Crystal & Space group & Functional & Volume per atom [Å3/atom] \\
\hline
Ti8Ni2CuAg & I4/mmm & HSE06 & 15.3 \\
Mg6S5Te & C222 & PBEsol & 24.1 \\
InGeTe$_3$ & R$\bar{3}$ & rVV10 & 32.9 \\
MgTi$_4$O$_8$ & F$\bar{4}$3m & PBEsol & 11.4 \\
MnAuZn$_2$ & I$\bar{4}$m2 & r2SCAN & 15.0 \\
W$_2$Si & Fddd & PBEsol & 14.3 \\
PtRh4 & I4/m & HSE06 & 13.8 \\
ZrSSe & Cm & HSE06+D3 & 24.7 \\